Calculated properties

silanol-terminated alpha-quartz SiO2 (0001) surface, 9.7 OH nm⁻², all geminal, etch step (*O)2Si(OH)2 + SF4(g) → (*O)2SiF(OH) + SF3(OH)(g) (SF4 replacing OH), 1.44 nm² cell
functional: ωB97M-V//r2SCAN+rVV10 with a CCSD(T) cluster correction
remark: r2SCAN+rVV10 missed its lab check on barriers
energy barrier from the adsorbed state: 1.03 eV
apparent activation barrier relative to the separated reactants: 0.75 eV
energy barrier of the back reaction from the adsorbed products: 1.03 eV
effective activation energy E_a,eff (largest uphill climb from any state to a later one, desorption included): 1.10 eV

Si(110) slab with one H adsorbed on each Si atom of the top layer, reaction Si-H* + PH3 → Si-PH2* + H2, 1.25 nm² cell
functional: ωB97M-V//r2SCAN+rVV10
remark: r2SCAN+rVV10 missed its lab check on barriers
reaction barrier from the adsorbed state: 2.61 eV
ΔE_TS (vs. separated reactants): 2.43 eV